Calculated properties

Calculations on LaNiO2 in P4/mmm (uniaxial [001] strain of +0.8%) with optPBE-vdW (remark: doubtful) yield a strain energy of 0.499 meV/atom and a σ_uniaxial (tensile > 0) of 1.715 GPa.

Calculations on thoreaulite (Ta2SnO6) (uniaxial [010] strain of -2%) with GGA-PBEsol yield a strain energy of 2.191 meV/atom and a σ_uniaxial (tensile > 0) of -2.633 GPa.

With GGA-PBEsol, we obtain for Na2Hg2CaBi2 in R-3m (biaxial ε∥ = +2%, (0001) plane) (remark: doubtful) a strain energy of 4.920 meV/atom.

Calculations on LaY3Ag2 in P4/mmm (uniaxial [110] strain of +1.2%) with SevenNet-l3i5 (machine-learned potential) yield a strain energy of 0.569 meV/atom and a σ_uniaxial (tensile > 0) of 0.543 GPa.